Computed values

(Li, Hf)-codoped w-GaN with Li on 12.5% and Hf on 25% of cation sites, zero pressure, single Ga<sub>30</sub>Hf<sub>12</sub>Li<sub>6</sub>N<sub>48</sub> SQS realization, uniform (no nucleation or domain walls) switching through the layered hexagonal structure
functional: DFT (r2SCAN)
remark: not checked against measurements
switching barrier: 155.0 meV per formula unit
energy of the reversed state relative to the start, with the dopants left in place: -3.6 meV per formula unit
spontaneous polarization (half the charge switched along c): 111.5 μC/cm²

polar orthorhombic (Pca21) HfO2 with Gd on 6.25% of the cation sites and compensating vacancies on 1.56% of the O sites, (111) film at +3% biaxial strain, one quasi-random Hf30Gd2O63 cell, lowest unconstrained path found for polarization reversal in 32 formula units
functional: HSE06 on r2SCAN+rVV10 geometries
remark: not checked against measurements
switching barrier: 24.5 meV per formula unit

wurtzite Al<sub>0.75</sub>Sc<sub>0.25</sub>N in which Ca replaces 4.17% of the cations and O replaces 4.17% of the anions, stress-free, one Al<sub>34</sub>Sc<sub>12</sub>Ca<sub>2</sub>N<sub>46</sub>O<sub>2</sub> SQS, most favourable unconstrained ferroelectric reversal path identified in a cell of 48 f.u.
functional: DFT-LDA
remark: not checked against measurements
switching barrier: 67.3 meV per formula unit

polar orthorhombic (Pca21) HfO<sub>2</sub> with La on 6.25% of the cation sites and compensating vacancies on 1.56% of the O sites, (111) epitaxial film, biaxial strain of -3%, alloy modelled by one Hf<sub>30</sub>La<sub>2</sub>O<sub>63</sub> SQS, spatially uniform switching where the spacer layers turn polar and the polar layers turn into spacers
functional: r2SCAN+rVV10
remark: not checked against measurements
switching barrier: 60.4 meV per formula unit
energy of the reversed state relative to the start, with the dopants left in place: 36.0 meV per formula unit
spontaneous polarization (half the charge switched along c): 53.1 μC/cm²
spontaneous polarization (normal to the film): 32.0 μC/cm²

polar orthorhombic (Pca21) Hf0.5Zr0.5O2 with Sn on 6.25% of the cation sites, (001) film at 0% biaxial strain, one quasi-random Hf15Zr15Sn2O64 cell, lowest unconstrained path found for polarization reversal in 32 formula units
functional: DFT-LDA
remark: not checked against measurements
switching barrier: 35.2 meV per formula unit

polar orthorhombic (Pca21) HfO2 with Ca on 6.25% of the cation sites and W on 6.25% of the cation sites, stress-free, one quasi-random Hf28Ca2W2O64 cell, lowest unconstrained path found for polarization reversal in 32 formula units
functional: r2SCAN+rVV10
remark: not checked against measurements
switching barrier: 36.5 meV per formula unit

(Be, Sn)-codoped w-GaN with Be on 25% and Sn on 25% of cation sites, zero pressure, single Ga<sub>24</sub>Be<sub>12</sub>Sn<sub>12</sub>N<sub>48</sub> SQS realization, uniform (no nucleation or domain walls) switching through the layered hexagonal structure
functional: DFT (r2SCAN)
remark: not checked against measurements
switching barrier: 352.5 meV per formula unit
energy of the reversed state relative to the start, with the dopants left in place: 12.3 meV per formula unit
spontaneous polarization (half the charge switched along c): 131.8 μC/cm²

polar orthorhombic (Pca21) ZrO2 with uncompensated vacancies on 3.12% of the O sites, (111) film at -2% biaxial strain, Zr32O62 cell, uniform polarization reversal through the tetragonal structure
functional: HSE06 on r2SCAN+rVV10 geometries
remark: not checked against measurements
switching barrier: 30.8 meV per formula unit

polar orthorhombic (Pca21) HfO2 with La on 6.25% of the cation sites and Ta on 6.25% of the cation sites, (001) film at +2% biaxial strain, one quasi-random Hf28La2Ta2O64 cell, uniform polarization reversal with the polar and spacer layers swapping roles
functional: DFT-LDA
remark: not checked against measurements
switching barrier: 23.4 meV per formula unit
energy of the reversed state relative to the start, with the dopants left in place: -3.7 meV per formula unit
spontaneous polarization (half the charge switched along c): 48.3 μC/cm²

polar orthorhombic (Pca21) Hf0.75Zr0.25O2 with Ge on 3.12% of the cation sites, stress-free, one quasi-random Hf23Zr8GeO64 cell, uniform polarization reversal with oxygen crossing the cation planes, through Pbcm
functional: r2SCAN+rVV10
remark: not checked against measurements
switching barrier: 158.8 meV per formula unit
energy of the reversed state relative to the start, with the dopants left in place: -0.4 meV per formula unit
spontaneous polarization (half the charge switched along c): 72.0 μC/cm²

non-centrosymmetric orthorhombic ZrO<sub>2</sub> (Pca2_1) with a cation-site Al fraction of 12.5%, a compensating O-site vacancy fraction of 3.12% and the dopants filling neighbouring cation sheets one at a time perpendicular to the a direction, stress-free Zr<sub>28</sub>Al<sub>4</sub>O<sub>62</sub> supercell, lowest-barrier unconstrained polarization reversal pathway found in 32 f.u.
functional: HSE06 on r2SCAN+rVV10 geometries
remark: not checked against measurements; the polar phase is strongly distorted
switching barrier: 39.9 meV per formula unit

polar orthorhombic (Pca21) HfO2 with Tm on 6.25% of the cation sites and compensating vacancies on 1.56% of the O sites, stress-free, one quasi-random Hf30Tm2O63 cell, lowest unconstrained path found for polarization reversal in 32 formula units
functional: r2SCAN+rVV10
remark: not checked against measurements
switching barrier: 52.4 meV per formula unit

(Be, Hf)-codoped w-GaN with Be on 12.5% and Hf on 12.5% of cation sites, stress-free, one Ga<sub>36</sub>Be<sub>6</sub>Hf<sub>6</sub>N<sub>48</sub> SQS, most favourable unconstrained ferroelectric reversal path identified in a cell of 48 f.u.
functional: HSE06 on r2SCAN+rVV10 geometries
remark: not checked against measurements
switching barrier: 81.2 meV per formula unit

polar orthorhombic HfO<sub>2</sub> (space group 29) with a cation-site Ce fraction of 6.25%, (001) film, biaxial strain ε = +1%, one Hf<sub>30</sub>Ce<sub>2</sub>O<sub>64</sub> quasirandom cell, lowest-lying unconstrained +P to −P path found, 32 f.u.
functional: DFT-LDA
remark: not checked against measurements; its saddle is one of uniform reversal
switching barrier: 38.4 meV per formula unit

polar orthorhombic (Pca21) ZrO2 with uncompensated vacancies on 1.56% of the O sites, (001) film at -2% biaxial strain, Zr32O63 cell, uniform polarization reversal with oxygen crossing the cation planes, through Pbcm
functional: r2SCAN+rVV10
remark: not checked against measurements
switching barrier: 107.0 meV per formula unit
energy of the reversed state relative to the start, with the dopants left in place: 0.1 meV per formula unit
spontaneous polarization (half the charge switched along c): 63.9 μC/cm²

wurtzite Al<sub>0.75</sub>Sc<sub>0.25</sub>N in which Hf replaces 4.17% of the cations and C replaces 4.17% of the anions, stress-free, one Al<sub>34</sub>Sc<sub>12</sub>Hf<sub>2</sub>C<sub>2</sub>N<sub>46</sub> SQS, most favourable unconstrained ferroelectric reversal path identified in a cell of 48 f.u.
functional: DFT (PBEsol)
remark: not checked against measurements
switching barrier: 57.7 meV per formula unit